TlInCl$_2$ (space group Fm$\bar{3}$m) by DD-RSH-CAM with spin-orbit coupling -> calculated lowest direct band-to-band transition energy minus band gap in DD-RSH-CAM 0.04 eV